Relaxed structures from a DFT study of a free-standing 2.04 nm diameter [100] nanowire of Ta (Im-3m); 60 atoms per repeat

They can include metastable forms, forms that only their symmetry keeps from distorting, and reference structures, such as a clean host or a free molecule. Many lattices were held, and may come from another functional.

A wire (60 Ta atoms), relaxed in PBEsol:
60
Lattice="3.3087 0 0 0 31.1 0 0 -15.55 26.9334" pbc="T F F"
Ta 0 4.368 5.446
Ta 1.654 11.182 5.446
Ta 1.654 6.651 5.465
Ta 0 8.899 5.465
Ta 1.654 2.227 5.591
Ta 0 13.323 5.591
Ta 0 2.057 7.748
Ta 1.654 4.342 7.719
Ta 0 6.635 7.708
Ta 1.654 8.915 7.708
Ta 0 11.208 7.719
Ta 1.654 13.493 7.748
Ta 1.654 -0.101 7.918
Ta 0 15.651 7.918
Ta 1.654 2.028 10.033
Ta 0 4.343 10.034
Ta 1.654 6.624 10.003
Ta 0 8.926 10.003
Ta 1.654 11.207 10.034
Ta 0 13.522 10.033
Ta 0 -0.245 10.06
Ta 1.654 15.795 10.06
Ta 1.654 -0.225 12.343
Ta 0 2.018 12.327
Ta 1.654 4.312 12.316
Ta 0 6.627 12.319
Ta 1.654 8.923 12.319
Ta 0 11.238 12.316
Ta 1.654 13.532 12.327
Ta 0 15.775 12.343
Ta 0 -0.225 14.591
Ta 1.654 2.018 14.607
Ta 0 4.312 14.618
Ta 1.654 6.628 14.615
Ta 0 8.922 14.615
Ta 1.654 11.238 14.618
Ta 0 13.532 14.607
Ta 1.654 15.775 14.591
Ta 1.654 -0.245 16.874
Ta 0 2.028 16.9
Ta 1.654 4.343 16.9
Ta 0 6.624 16.931
Ta 1.654 8.926 16.931
Ta 0 11.207 16.9
Ta 1.654 13.522 16.9
Ta 0 15.795 16.874
Ta 0 -0.101 19.015
Ta 1.654 15.651 19.015
Ta 1.654 2.057 19.185
Ta 0 4.342 19.214
Ta 1.654 6.635 19.225
Ta 0 8.915 19.225
Ta 1.654 11.208 19.214
Ta 0 13.493 19.185
Ta 0 2.227 21.342
Ta 1.654 13.323 21.342
Ta 1.654 4.368 21.487
Ta 0 6.651 21.468
Ta 1.654 8.899 21.468
Ta 0 11.182 21.487

A wire (60 Ta atoms), relaxed in r2SCAN:
60
Lattice="3.3087 0 0 0 31.1 0 0 -15.55 26.9334" pbc="T F F"
Ta 0 4.332 5.373
Ta 1.654 6.649 5.371
Ta 0 8.901 5.371
Ta 1.654 11.218 5.373
Ta 1.654 2.174 5.506
Ta 0 13.376 5.506
Ta 0 6.622 7.636
Ta 1.654 8.928 7.636
Ta 0 1.991 7.682
Ta 1.654 4.301 7.657
Ta 0 11.249 7.657
Ta 1.654 13.559 7.682
Ta 1.654 -0.185 7.865
Ta 0 15.735 7.865
Ta 0 -0.318 10.023
Ta 1.654 1.966 9.992
Ta 0 4.302 9.993
Ta 1.654 6.614 9.963
Ta 0 8.936 9.963
Ta 1.654 11.248 9.993
Ta 0 13.584 9.992
Ta 1.654 15.868 10.023
Ta 1.654 -0.319 12.341
Ta 0 1.945 12.314
Ta 1.654 4.272 12.306
Ta 0 6.609 12.301
Ta 1.654 8.941 12.301
Ta 0 11.278 12.306
Ta 1.654 13.605 12.313
Ta 0 15.869 12.341
Ta 0 -0.319 14.593
Ta 1.654 1.945 14.62
Ta 0 4.272 14.628
Ta 1.654 6.609 14.633
Ta 0 8.941 14.633
Ta 1.654 11.278 14.627
Ta 0 13.605 14.62
Ta 1.654 15.869 14.593
Ta 1.654 -0.318 16.911
Ta 0 1.966 16.941
Ta 1.654 4.302 16.94
Ta 0 11.248 16.94
Ta 1.654 13.584 16.941
Ta 0 15.868 16.91
Ta 0 6.614 16.971
Ta 1.654 8.936 16.971
Ta 0 -0.186 19.068
Ta 1.654 15.735 19.068
Ta 1.654 1.991 19.251
Ta 0 4.301 19.276
Ta 1.654 6.622 19.297
Ta 0 8.928 19.297
Ta 1.654 11.249 19.276
Ta 0 13.559 19.251
Ta 0 2.174 21.428
Ta 1.654 13.376 21.428
Ta 1.654 4.332 21.561
Ta 0 6.649 21.562
Ta 1.654 8.901 21.562
Ta 0 11.218 21.561
